Computed values

1. Bi/Pt(100), single adatom at a close-packed step: r2SCAN+rVV10 (remark: this method missed its lab check on barriers; the program warned about an electronic state) migration barrier on the upper terrace, by hopping 1.056 eV, activation energy for adatom hopping along the foot of the step 0.522 eV, step-descent barrier by hopping, from the upper step edge 1.174 eV, ΔE$_{ES}$ for the hopping mechanism, E$_{TS}$(descent) − E$_{TS}$(terrace) 0.240 eV, activation energy for step descent via the exchange mechanism, starting at the upper edge 1.386 eV, additional step-edge barrier for exchange descent, taken as descent saddle energy minus terrace saddle energy 0.452 eV
2. amorphous SiO2 with 2.1 OSiMe3 and 2.1 OH per nm², surface C atom (bonded to 3 H, and to C of the adsorbate; 1.6 Å below the adsorbate-free surface's top heavy atom) beside reacted 3-hexyne (turned into C7H13 (with CH3 from the slab, on Si)), coverage 0.69 per nm²: HSE06 ΔSCF on r2SCAN+rVV10 geometries (remark: its lab check passed, but had no case like this; one small patch, and a learned potential made the glass; the surface is metastable, as it has a lower form; other products may be lower) binding energy E$_{b}$ of the carbon 1s level with respect to the vacuum level of the surface without adsorbates (calibrated to one measured line) 289.34 eV
3. w-aluminum nitride, complex of a Hf substitutional on Al and a vacancy on the N sublattice, net magnetization 1 μB (q = -1), 0 μB (q = -2): HSE06 (remark: such values missed their lab check) 0 K emission peak width (FWHM) for capture of a VBM hole by the -2 charge state 0.50 eV
4. (CH$_{3}$)$_{3}$CNH$_{2}$ on Ru(0001) with 1.3 hfac nm⁻² preadsorbed, 1.59 nm² cell, hfac: hexafluoroacetylacetonate: RPBE//rev-vdW-DF2 (remark: the same calculation in rev-vdW-DF2 missed its lab check on clean surfaces; the clean surface's cell may differ in width) E$_{ads}$ − E$_{ads}$(clean surface), positive if weaker -0.17 eV
5. monoclinic gallium oxide, complex of a Mg substitutional on Ga and a vacancy on the Ga sublattice, occupying the Ga(4 O, mean 1.84 Å) and Ga(6 O, mean 2.00 Å) sites, net magnetization 1 μB in charge state +1 and 2 μB in charge state 0, metastable configuration in charge states +1 and 0: DD-r2SCAN (remark: the same atoms are lower as another defect; may be a broken-symmetry spin state; one charge is never the lowest (negative U); the pair isn't bound at some charges; the carrier's state changes on the way, so the curve is extrapolated; from an extrapolated curve; such barriers missed their lab check, and real ones can be far lower) ΔE$_{b}$ for electron capture, q = +1 (classical, from potential energy curves along the configuration coordinate) 1.06 eV
6. a-InGaZnO$_{4}$ containing one V_O (cooling rate = 270 K/ps), 168-atom supercell, sample 6: HSE06 (relaxed in HSE06) + transition-state theory with r2SCAN prefactors (remark: a learned potential made the glass; not checked against measurements) log10 D$_{0}$ (cm²/s), q = +2, 100–400 °C -1.6
7. reactant complex of the gas-phase ligand exchange Sb(N(CH3)2)3 + AlCl3 → Sb(N(CH3)2)2Cl + Al(N(CH3)2)Cl2, 2S+1 = 1: ωB97X-D3(BJ) Sb–N distance (bond broken in the reaction) 2.18 angstrom, Sb-N Mayer bond order (bond broken by the reaction) 0.60, Al–Cl distance (bond broken in the reaction) 2.14 angstrom, Al-Cl Mayer bond order (bond broken by the reaction) 1.04, r(Sb–Cl) for the bond made in the reaction 3.31 angstrom, bond order (Mayer) of the Sb–Cl bond formed on going from reactants to products 0.10
8. surface dissociation step CoH(PF$_{3}$)$_{4}$* + * → Co(PF$_{3}$)$_{4}$* + H* on Co/Si-terminated CoSi$_{2}$(110): harmonic transition-state theory on RPBE//rev-vdW-DF2 (remark: the reactant is unbound in this method, so this means little) log10 of the forward rate coefficient in s⁻¹ at 200 °C 3.1, log10 of the forward rate coefficient in s⁻¹ at 300 °C 4.8, log10 of the forward rate coefficient in s⁻¹ at 400 °C 6.0
9. the aqueous reaction HF + SiF3(Ge(SiH3)3) → SiF4 + GeH(SiH3)3, undissociated molecules at 1 mol/L in pure water, no explicit solvent: PBE0-D3(BJ)/SMD//B3LYP-D4 (remark: checked against only a few measurements; the continuum hydrates HF too weakly) free-energy change ΔG from reactants to products at 25 °C -90.8 kJ mol⁻¹
10. antipolar orthorhombic (Pbca) ZrO2 with Ga on 9.38% of the cation sites and V on 9.38% of the cation sites, stress-free, one quasi-random Zr26Ga3V3O64 cell: r2SCAN+rVV10 average effective coordination number of O 3.1, average bond distance of O to its bonded neighbors 2.079 angstrom
11. O in-diffusion at Ni/Si-terminated NiSi(010), axes b < a < c, 1.7 O atoms/nm², from its most stable site on the surface to that up to 2.15 Å deep: RPBE + harmonic transition-state theory on rescaled rev-vdW-DF2 geometries and vibrations (remark: not checked against measurements; a whole plane shifted sideways, so it may depend on the slab's size; a lower route may have been missed; rough, as the saddle is mainly a motion of other atoms) log₁₀ k (T = 200 °C, k in s⁻¹) -24.8, log₁₀ k (T = 300 °C, k in s⁻¹) -18.2, log₁₀ k (T = 400 °C, k in s⁻¹) -13.6
12. wurtzite gallium nitride (No. 186), complex of an As substitutional on N and a F substitutional on N, total magnetization (μB): 0 for q = +2, 1 for q = +1, metastable minimum for q = +2: HISS (remark: one charge is never the lowest (negative U); one vibration describes it poorly; from an extrapolated curve; such barriers missed their lab check, and real ones can be far lower) ΔE$_{b}$ for electron capture, q = +2 (classical, from potential energy curves along the configuration coordinate) 0.03 eV, Marcus activation energy for electron capture by the defect in charge state +2 0.02 eV, nonradiative hole capture barrier in the Marcus approximation, charge state +1 before capture 0.31 eV
13. Zn$_{2}$SnO$_{4}$ (P$_{4122}$) with 25% of the Sn sites occupied by Mo (3.1×10²¹ cm⁻³), periodically doped with neutral impurities, r2SCAN cell parameters from before doping, excluding SOC: LAK on r2SCAN geometries (remark: not checked against measurements) calculated average majority-spin Mo d-level energy in the gap above the valence-band edge 1.66 eV, calculated lower edge of the majority-spin in-gap Mo d band relative to the VBM 1.51 eV, calculated top of the majority-spin Mo d impurity band in the band gap, measured from the valence band maximum 1.79 eV, fractional occupation of the majority-spin Mo d level within the gap 100 %, share on Mo of the majority-spin Mo d level in the gap 72 %
14. short-circuited capacitor of orthorhombic Pca2_1 Hf$_{0.5}$Zr$_{0.5}$O$_{2}$(001) with ZrN(001) electrodes, 8 cation planes thick, ordered alloy, rock-salt ZrN strained to fit the film, abrupt single-domain model, polarization counted from cubic fluorite, at the interface that the polarization points away from: r2SCAN+rVV10 (remark: not checked against measurements; the film reconstructed here) areal density of Hf(film)–Zr(electrode) contacts 9.5 per nm², shortest Hf(film)–Zr(electrode) distance 3.44 angstrom, average Hf–Zr contact length (Hf in the film, Zr in the electrode) 3.61 angstrom
15. amorphous oxide with a metal composition of In:Ga:Zn = 3:1:1, In atom (bonded to 4 O; to 5 O without the defect; 2.43 Å from the defect) at an O vacancy (charge 0; the missing O was bonded to 4 In; nearest metals In at 1.8 Å, In at 2.1 Å, In at 2.4 Å, In at 2.6 Å and In at 3.8 Å): r2SCAN (remark: such values missed their lab check, which had only other elements; a learned potential made the glass) ¹¹⁵In NMR quadrupolar coupling parameter C_Q -320 MHz, EFG asymmetry parameter η 0.73
16. Si$_{28}$B$_{24}$N$_{54}$C$_{8}$H$_{10}$ model of amorphous SiBCN with 8 at.% hydrogen, reaction Si-N + CH3OH → Si-OCH3 + H-N of one molecule with one Si-N bond, at one 1.84 Å bond picked for a low transition state and for a low product, with the attacked Si bonded to 4 N, and the leaving N to 3 Si at angles of 108° and 129° to the bond, with the molecule beside it, before it reacts: r2SCAN+rVV10 (remark: the glass is a bond-switching model) Si–N distance for the scissile bond (attacked to departing atom) 1.88 angstrom, Si–O distance (attacked atom to the molecule's O) 1.98 angstrom, distance between the O of the molecule and the transferred H 0.97 angstrom, leaving N–transferred H separation 2.57 angstrom